{"formula": "PtAu₂Sn₄", "sg": "#12", "xc": "r2SCAN+rVV10", "bulk modulus K [GPa]": 93}
{"formula": "P4O7", "sg": "P21/c", "xc": "r2SCAN+rVV10", "bulk modulus K [GPa]": 15}
{"formula": "lithium cadmium borate", "sg": "#174", "xc": "DFT-r2SCAN", "bulk modulus K [GPa]": 97}
{"formula": "PmCu₃", "sg": "#194", "xc": "DFT-r2SCAN", "bulk modulus K [GPa]": 86}
{"formula": "GeSi₂S₆", "sg": "#15", "xc": "r2SCAN+rVV10", "bulk modulus K [GPa]": 32}
{"formula": "LaCu₄", "sg": "#119", "xc": "DFT-PBEsol", "bulk modulus K [GPa]": 99}
{"formula": "CoNi₈", "sg": "#164", "xc": "DFT-r2SCAN", "bulk modulus K [GPa]": 221}
{"formula": "CaZr₃O", "sg": "#63", "xc": "DFT-r2SCAN", "bulk modulus K [GPa]": 65}